{"compound": "tetragonal AuPd3", "space_group": "No. 139", "method": "r²SCAN", "unscreened plasma energy of free electrons [eV]": 4.96, "least unscreened plasma energy over polarisations [eV]": 4.55, "lowest plasmon [eV]": 22.93, "plasmonic quality −ε1/ε2 at 633 nm": 0.73, "sunlight absorbed by an opaque piece [%]": 29, "daylight through a 10 nm film [%]": 25}
{"compound": "Sn5Po6", "space_group": "C2/m", "method": "r2SCAN+rVV10", "nearest neighbours (Sn–Po) [Å]": 3.12}